Computed values

neodymium scandate (Pnma) was studied in MACE-MPA-0 (machine-learned potential), where its E_f equals -3.64 eV/atom.
Within r²SCAN+D3(BJ), a neutral Sc monovacancy (site 2 of 4) in AlSc4YN6 (Pm) (24 atoms per supercell) (remark: doubtful: the moment doesn't fit the electron count, so bands are partly filled on this k-mesh) is found to have a net spin magnetization integrated over the cell of 1.777 μ_B and a maximum local spin moment of 0.329 μ_B.
A 2D form of In2Po5 (C2/m) (1L nanosheet) was studied in rVV10, where its ionization energy equals 4.78 eV.
Within r2SCAN meta-GGA, the (110) surface of RbBaHgBi (F-43m) (5.9 Å film) is found to have an ionization energy of 2.88 eV.
Within r2SCAN meta-GGA, the (100) surface of Cs4RuO4 (I4/m) (17.0 Å film) (remark: not the ground state) is found to have an EA of 0.87 eV.
Ni substituting for Co in PdCoLaSb2 (Cmme) (1 in every 6 substituted) was studied in PET-OMat-S (machine-learned potential), where its ΔE_sub equals -0.33 eV.
Within DFT-LDA, TiInTlKCl6 (R3) (remark: doubtful: it includes the strain energy of another functional's geometry) is found to have an E_f of -1.51 eV/atom.
Within DFT (PBEsol), Mg4Pt2InAl (P-6m2) (remark: without LO-TO splitting) is found to have an ω_max(Γ) of 308 1/cm.